When Al2O3 (phase not stated) is measured, the mean surface energy is 0.905 J/m² (face).
Task: estimate the r²SCAN result for a (1 0 0)-oriented θ-Al2O3 surface (C2/m, No. 12) (film thickness 22.9 Å) (remark: doubtful: it includes the strain energy of another functional's geometry).
Answer: specific surface energy 0.8 J m⁻²

Task: estimate the GGA-PBEsol result for a (0 0 1)-oriented TaSi2 surface (I4/mmm, No. 139) (film thickness 16.3 Å).
Answer: mean distance to the closest neighbouring atom 2.595 angstrom, distance between the top and bottom atomic planes of the slab 14.44 angstrom and smallest interatomic separation 2.521 angstrom

Q: What does r²SCAN give for a (0 1 0)-oriented BaSe2 surface (C2/c, No. 15) (film thickness 4.8 Å)?
A: The specific surface energy is 0.4 J m⁻².

Q: What does PBE+D4 give for a sheet of Ga2TeSe (P-3m1) (2 layers)?
A: The m_e* is 0.13 mₑ.

Task: estimate the GGA-PBEsol result for W7Mo (P-4m2, No. 115).
Answer: lattice parameter a 5.040 angstrom and unit-cell parameter c 5.017 angstrom

Experiment gives ZrC (Fm-3m) a mean surface energy of 0.9 J/m².
Task: estimate the SevenNet-0 (machine-learned potential) result for the (001) surface of rock-salt ZrC (Fm-3m) (9.3 Å film).
Answer: specific surface energy 1.7 J m⁻²

Task: estimate the GGA-PBEsol result for GeSiO4 (P2_1/c, No. 14).
Answer: computed smallest valence-to-conduction band gap at the same k-point 3.056 eV

Q: What does PBE+D3(BJ) give for a sheet of WSSe (R3m) (2 layers)?
A: The direction-averaged hole mass m_h (harmonic mean) is 0.996 mₑ.

Q: What does r2SCAN+D3(BJ) give for a two-dimensional structure of Ga4SeS3 (Cm, No. 8) (1-layer-thick film) (remark: doubtful)?
A: The electron affinity is 3.6 eV.

Experiment gives the (110) surface of Pd (Fm-3m) a work function of 5.07 eV (single crystal, (110) face, recommended from several methods).
Q: What does GGA-PBEsol give for a (1 1 0)-oriented fcc Pd surface (film thickness 9.8 Å)?
A: The E_vac − E_F is 5.0 eV.

Task: estimate the PBEsol+U result for a thin (100)-oriented layer of VO2 (approx. thickness 9 Å, Se instead of the outermost O).
Answer: electronic density of states near the Fermi level (within about 0.2 eV) 0.204 states/eV per atom, spin polarisation in the vicinity of the Fermi level 79.43 % and largest local spin magnetic moment μ_spin 1.498 μB

Q: What does r²SCAN give for a (11-20)-oriented MgZn2Se3 surface (P3m1, No. 156) (film thickness 8.1 Å)?
A: The mean distance to the closest neighbouring atom is 2.423 angstrom, the distance between the top and bottom atomic planes of the slab is 6.668 angstrom and the smallest interatomic separation is 2.381 angstrom.

Q: What does LAK give for the (010) surface of Ta2O5 (Pmmn) (19.5 Å film) (remark: doubtful: it includes the strain energy of another functional's geometry)?
A: The specific surface energy is 0.8 J m⁻².

Q: What does DFT-LDA give for a two-dimensional structure of CoPd5I2 (I4/mmm, No. 139) (2-layer slab)?
A: The magnetic moment per atom is 0.5 μ_B/atom.

Task: estimate the r²SCAN result for a (11-20)-oriented TiTaC2 surface (R-3m, No. 166) (film thickness 6.2 Å) (remark: doubtful: it includes the strain energy of another functional's geometry).
Answer: specific surface energy 3.7 J m⁻²

Q: What does PBE+D3 give for a neutral vacancy on the In sublattice (VIn) (site 2 of 2) in InS (P-6m2, No. 187) (32-atom supercell at +3% equibiaxial strain parallel to (0001), In-rich growth conditions) (remark: doubtful: it includes the strain energy of another functional's geometry)?
A: The energy of formation is 2.8 eV.